Formula, Space group, Case, Method, Remark, Result
monoclinic ZrO2, P21/c, "Ca on Zr's site next to interstitial F, charge -3, atom: Ca with 7 O at 2.25 to 2.48 Å and 1 F at 2.47 Å, part of the defect", HSE06 ΔSCF on r2SCAN geometries, "such values missed their lab check, which had only other elements", Ca 2p core-level binding energy shift relative to substitutional Ca on the Zr site in charge state -2 0.24 eV
ordered Hf0.5Zr0.5O2, Pc, "Sr–Si complex (SrHf–SiHf), polar orthorhombic phase, Hf and Zr in alternate (001) planes, charge -2, atom: Si with 4 O at 1.66 to 1.72 Å, part of the defect", PBEsol ΔSCF on r2SCAN geometries, such values missed their lab check; the frozen core may make Si's shifts 10 to 20% too large, Si 2p core-level binding energy shift relative to substitutional Si on the Hf site in charge state 0 -0.41 eV
N-Ga2Al dangling bond near the polar Al0.25Ga0.75N/Si3N4 interfaces, -, "1.0 Å from the Si3N4/N-face Al0.25Ga0.75N(000-1) interface (interface 2), on the Al0.25Ga0.75N side", HISS, one site in one model; a metastable level in HSE06; the defect moves or rebonds away from this site; a nearby site is lower; a lower state of another sort isn't counted; involves a charge at which the stack's own anions bond to each other; the same calculation in HSE06 failed its lab check on Si and SiC, (+1/0) charge transition level above the VBM of Al0.25Ga0.75N 2.33 eV
alpha-quartz GeO2, P3_121, "interstitial S (S_i) diffusion, path: the lowest for long-range travel, charge +2", HSE06, a rival form or path lies close; not checked against measurements, "activation volume for migration (positive when the barrier increases with pressure) -7.6 Å3; biaxial strain sensitivity of the activation energy for migration, (001) plane, tension positive -2 meV/%; lowest (signed) strain coefficient of the migration energy among orientations, under uniaxial tension along [100] -27 meV/%; maximum strain derivative of the migration barrier over orientations, uniaxial stress along [100] (tensile strain positive) 23 meV/%"